Formula & Space group & Case & experiment & Method & Remark & Result \\
\hline
Hf5Pt4Au & P4/mmm & on the lattice of Ti5Pt4Au & - & DFT (PBEsol) & - & bulk modulus B_0 335 GPa \\
TiMo3S2Te6 & P3m1 & at 1.5 GPa & - & rev-vdW-DF2 & - & mean atomic volume 22.9 Å3/atom \\
α-NiMoO4 & - & +1.6% biaxial strain parallel to (001) & unstrained NiMoO4 (C2/m): band gap = 2.2 eV & HSE06 hybrid DFT & - & calculated band gap 4.21 eV \\
GeGa2Se4 & - & 2D sheet & - & TASK & doubtful & E_vac − E_F 5.06 eV \\
Sc2C & P-3m1 & -1.5% biaxial strain parallel to (0001) & - & DFT-LDA & - & D(E) averaged from about 0.2 eV below to about 0.2 eV above E_F 0.874 states/eV per atom; Fermi-surface average of v_F 2.174 10⁵ m/s; average in-plane normal stress (+ tensile, − compressive) -4.102 GPa \\
NiInSn & F-43m & - & - & PBEsol+DMFT & - & highest long-lived on-site d-electron moment in the paramagnetic (PM) phase 0.041 μ_B; max. d-shell μ_inst 0.943 μ_B; quasiparticle mass enhancement 1.107 \\
LiLuO2 & I41/amd & +1.5% biaxial strain parallel to (110) & - & DFT (PBEsol) & - & mean atomic volume 12.0 Å3/atom \\
Ni2GeO4 & Fd-3m & +3% uniaxial strain along [110] & unstrained Ni2GeO4 (spinel, Fd-3m): ordered moment = 2.2 μB (for Ni, neutron diffraction) & HSE06 hybrid DFT & - & maximum site-projected spin moment 1.715 μ_B; E_strained − E_unstrained 6.600 meV/atom; σ (uniaxial, tension positive) 7.125 GPa \\
CaAu5Ga2 & Immm & - & - & OFR2 & doubtful: it includes the strain energy of another functional's geometry & E_form -0.37 eV per atom \\
SO2 & Aea2 & - & - & DFT-LDA & - & calculated band gap 2.38 eV \\
Hf4MnFe3 & P4/mmm & - & - & r2SCAN meta-GGA & - & net magnetization 0.05 μ_B/atom \\
NaTlZn2P2 & P-3m1 & - & - & PET-OMat-S (machine-learned potential) & without LO-TO splitting & highest Γ-point phonon frequency 328 cm^-1 \\
Pd3PtNi6 & Cm & Cm-ordered, unlike-pair fraction 36% & - & r2SCAN+rVV10 & - & D(E) averaged from about 0.4 eV below to about 0.4 eV above E_F 0.880 states/eV per atom; spin polarisation in the vicinity of the Fermi level -64.63 %; maximum site-projected spin moment 1.003 μ_B \\
SrO2 & I4/mmm & uniaxially strained by +2% along [100] & - & MACE-MPA-0 (machine-learned potential) & - & E_strained − E_unstrained 2.424 meV/atom; σ (uniaxial, tension positive) 2.683 GPa \\
ordered Hf0.75Ti0.25O2 & Pm-3m & - & - & rev-vdW-DF2 & - & mean atomic volume 10.4 Å3/atom \\
MgCoSn & P4/nmm & - & - & HSE06 hybrid DFT & - & calculated band gap 0.00 eV \\
CuScS2 & P-4m2 & on the lattice of CuInS2 & - & HSE06 hybrid DFT & - & photon energy at which the absorption coefficient reaches 10 μm⁻¹ 3.250 eV; optical reflectance for 589 nm light 20.41 %; refractive index n (λ = 589 nm) 2.648; Im(ñ) at 589 nm 0.000; refractive index n (λ = 193 nm) 2.085; Im(ñ) at 193 nm 1.190 \\
Cd3Be5S4Se4 & P3m1 & 12 GPa & - & DFT (PBEsol) & - & reciprocal of the direction-averaged inverse hole effective mass 0.310 m₀ \\
ordered Zn0.2Hg0.8Se0.4Te0.6 & C2/m & - & - & r2SCAN meta-GGA & - & D(E) averaged from about 0.2 eV below to about 0.2 eV above E_F 0.446 states/eV per atom \\
Sc3VRu4 & R-3m & - & - & PET-OMat-S (machine-learned potential) & - & mean atomic volume 15.7 Å3/atom \\
ZrRh6Al & P4/mmm & -1% biaxial strain parallel to (001) & - & r2SCAN meta-GGA & - & calculated band gap 0.00 eV \\
BaZnPb2 & I4/mmm & uniaxially strained by +0.5% along [110] & - & r2SCAN meta-GGA & - & D(E) averaged from about 0.2 eV below to about 0.2 eV above E_F 0.470 states/eV per atom; E_strained − E_unstrained -0.113 meV/atom; σ (uniaxial, tension positive) 0.218 GPa \\
SbP3N4 & Cm & - & - & r2SCAN meta-GGA & - & mass per unit volume 3.651 g cm⁻³; mean nearest-neighbour distance 1.748 angstrom; cell parameter a 10.28 angstrom; unit-cell edge length b 2.775 angstrom; c lattice constant 9.201 angstrom; lattice angle β of the conventional cell 110.2 ° \\
TiTaCo3Ir & R3m & - & - & r2SCAN meta-GGA & - & E_form -0.32 eV per atom \\
AlS & P63/mmc & - & - & SevenNet-l3i5+D3(BJ) (machine-learned potential) & - & mean atomic volume 21.3 Å3/atom \\
BaSe2Mo2O11 & Cmc21 & +2.25% (010) biaxial strain, out-of-plane dimension fixed & - & DFT (PBEsol) & - & calculated band gap 2.43 eV \\
Zr2V2CN3 & Cmmm & - & - & MACE-MPA-0 (machine-learned potential) & - & wavenumber of the lowest-lying optical phonon at the Brillouin zone centre (negative if imaginary) 119.0 cm^-1 \\
MgMn2Hg2Te5 & Cm & in the ferromagnetic phase & - & HSE06 hybrid DFT & - & maximum site-projected spin moment 4.508 μ_B \\
PuSn2 & Cmmm & - & - & DFT (PBEsol) & - & mass per unit volume 10.72 g cm⁻³; mean nearest-neighbour distance 3.017 angstrom; cell parameter a 5.272 angstrom; unit-cell edge length b 8.622 angstrom; c lattice constant 3.281 angstrom; average of the 11 shortest interatomic distances from the Sn site 3.249 angstrom \\
SrRhAg2F8 & I-4m2 & 4 GPa & - & r2SCAN meta-GGA & - & net magnetization 0.08 μ_B/atom \\
YSb2 & P4/nmm & in the unit cell of USb2 & - & HSE06 hybrid DFT & - & D(E) averaged from about 0.4 eV below to about 0.4 eV above E_F 0.562 states/eV per atom \\
C16H22N2O4S & P1 & 2 GPa & - & PBEsol+D3 & - & electron effective mass 1.02 m₀ \\